DFT results

MgBH5 (space group No. 15); RPA@r2SCAN; heat of formation -0.19 eV per atom
Mg4CdS4Te (space group I4/m); hybrid DFT (HSE06) (remark: doubtful: it includes the strain energy of another functional's geometry); heat of formation -1.21 eV per atom
CsMgF3 (space group No. 221), starting from the P4/mbm structure; DFT (LDA); heat of formation -3.48 eV per atom
ordered Cd0.75Hg0.25S (space group No. 25); DFT (LDA) (remark: doubtful: it includes the strain energy of another functional's geometry); heat of formation -0.65 eV per atom
TiRu5Al4 (space group P4/mmm); DFT (r2SCAN); heat of formation -0.76 eV per atom
ScFeC2 (space group No. 38); SevenNet-0 (machine-learned potential); heat of formation -0.37 eV per atom
RbLa2TlSe4 (space group No. 187); WC (remark: doubtful: it includes the strain energy of another functional's geometry); heat of formation -1.68 eV per atom
ordered NbReS2.5Te1.5 (space group No. 156); r2SCAN+D3(BJ); heat of formation -0.62 eV per atom
RbPH (space group No. 1); hybrid DFT (HSE06); heat of formation -0.36 eV per atom
ordered TlAgSe0.5S0.5 (space group No. 119); MACE-MPA-0 (machine-learned potential); heat of formation -0.23 eV per atom
full-Heusler TiFe2Ge; DFT (r2SCAN); heat of formation -0.31 eV per atom
MgCdZn4S6 (space group Cm); DFT (PBEsol); heat of formation -0.88 eV per atom